At the LAK on r²SCAN geometries level, a Ga atom (bonded to 5 O; 3.98 Å from the defect) at an O vacancy (charge 0; the missing O was bonded to 1 In, 1 Ga and 1 Zn; nearest metals In at 1.8 Å, Zn at 1.9 Å, Ga at 2.3 Å, In at 2.9 Å and In at 3.5 Å) in amorphous InGaZnO4 (remark: such values missed their lab check; a learned potential made the glass) shows a C_Q(⁷¹Ga) of -25.9 MHz.